At the r²SCAN level, aluminum nitride (P6_3mc, #186) (WZ, [2-1-10] compression, other σ_ij = 0) (remark: past the first instability in r2SCAN) shows a smallest aluminum–nitrogen separation at maximum stress between atoms that were neighbours at zero strain of 1.79 Å and a largest separation of initially neighbouring aluminum and nitrogen atoms at the highest stress reached of 1.83 Å.